Simulation summary

At the r²SCAN level, Cu4CrSe4 in I-42m (temp. 300 K) (remark: metallic, and in good metals electrons carry most of the heat; the lattice part leaves out scattering by electrons, so may be too high) shows a lattice thermal conductivity (a) of 2.9 W/(m K), a lattice thermal conductivity (b) of 2.9 W/(m K) and a lattice thermal conductivity (c) of 2.6 W/(m K).

Experimentally, MoS2 (P63/mmc) has a thermal conductivity of 50 W/(m K) (multilayer, approximate). At the r2SCAN+rVV10 level, rhombohedral MoS2 (temp. 300 K) shows a lattice thermal conductivity of 68 W/(m K), an isotopically pure lattice thermal conductivity of 80 W/(m K), a lattice thermal conductivity in 100 nm grains of 27 W/(m K), a lattice thermal diffusivity of 35 mm²/s, an isochoric heat capacity of 1.92 MJ/(m³ K) and a heat capacity weighted anharmonic linewidth percent of frequency of 0.20.

At the r2SCAN+rVV10 level, RbSn4S8 in C2/m (temp. 300 K) (remark: metallic, and in good metals electrons carry most of the heat; the lattice part leaves out scattering by electrons, so may be too high) shows a lattice thermal conductivity (a) of 3.3 W/(m K), a lattice thermal conductivity (b) of 3.3 W/(m K) and a lattice thermal conductivity (c) of 1.4 W/(m K).

At the r²SCAN level, CrO(SeO4) in P-1 (temp. 300 K) shows a lattice thermal conductivity (a) of 4.3 W/(m K), a lattice thermal conductivity (b) of 4.4 W/(m K) and a lattice thermal conductivity (c) of 6.4 W/(m K).

At the r²SCAN level, Ba4Sn3O10 in I4/mmm (at 600 K) shows a lattice thermal conductivity of 2.7 W/(m K), an isotopically pure lattice thermal conductivity of 2.7 W/(m K), a lattice thermal conductivity in 100 nm grains of 2.3 W/(m K), a lattice thermal diffusivity of 1.0 mm²/s, an isochoric heat capacity of 2.61 MJ/(m³ K) and a heat capacity weighted anharmonic linewidth percent of frequency of 5.2.

According to r2SCAN+U, tetragonal FeCr2O4 (temp. 600 K) has a lattice thermal conductivity of 8.4 W/(m K), an isotopically pure lattice thermal conductivity of 8.4 W/(m K), a lattice thermal conductivity in 100 nm grains of 5.6 W/(m K), a lattice thermal diffusivity of 2.3 mm²/s, an isochoric heat capacity of 3.60 MJ/(m³ K) and a heat capacity weighted anharmonic linewidth percent of frequency of 2.2.

At the r2SCAN+U level, CrMoF6 in R-3 (at 600 K) shows a lattice thermal conductivity of 5.3 W/(m K), an isotopically pure lattice thermal conductivity of 5.3 W/(m K), a lattice thermal conductivity in 100 nm grains of 4.4 W/(m K), a lattice thermal diffusivity of 1.7 mm²/s, an isochoric heat capacity of 3.04 MJ/(m³ K) and a heat capacity weighted anharmonic linewidth percent of frequency of 4.0.

At the r²SCAN level, Sr2ScAlS5 in Cmc21 (temp. 300 K) shows a lattice thermal conductivity (a) of 4.4 W/(m K), a lattice thermal conductivity (b) of 1.4 W/(m K) and a lattice thermal conductivity (c) of 1.6 W/(m K).